Compound & Symmetry & Method & Bulk elastic modulus [GPa] \\
\hline
Al4P2AsSb & R3m & GFN1-xTB (tight binding) & 69 \\
SnPb3CGe3 & Cm & SevenNet-0 (machine-learned potential) & 45 \\